HfSnSe2Te2 in P3m1, no. 156, at 3 GPa by HSE06+D3(BJ) => density of states within about 0.4 eV of the Fermi level 0.145 states/eV per atom